Crystal & Space group & System & Theory & Remark & Migration barrier [eV] \\
\hline
Al3 Hf1 & #139 & single Hf self-diffusion hop by the vacancy mechanism, D0_22 structure, jump vector (0, -1, 0) in fractional coordinates, jump length 3.92 Å & r²SCAN & not checked against measurements; may depend on the cell's size; another atom leaves its site on the way & 4.10 \\